First-principles data

crystal; space group; theory; remark; E − E(P3 ordering) [meV atom⁻¹]
GeSi3O8; P321; PBE+D3; doubtful: it includes the strain energy of another functional's geometry; -4.097